Calculated properties

amorphous In-Ga-Zn oxide (In:Ga:Zn = 4:1:1), O atom (bonded to 3 In at 2.05 to 2.06 Å), defect-free, quenched sample 5 / r2SCAN with semicore states (remark: such values missed their lab check; a learned potential made the glass) / ¹⁷O quadrupole coupling constant (C_Q): 5.24 MHz